| Formula | Space group | System | Functional | Distance from the W atom to its nearest neighbour, P (charge +3) [Å] | Distance from the W atom to its nearest neighbour, P (charge +2) [Å] | Distance from the W atom to its nearest neighbour, Al (charge +1) [Å] | Distance from the W atom to its nearest neighbour, Al (charge 0) [Å] |
|---|---|---|---|---|---|---|---|
| InAlP<sub>2</sub> | P-4m2 | W interstitial defect | hybrid DFT (HSE06) | 2.39 | 2.62 | 2.57 | 2.56 |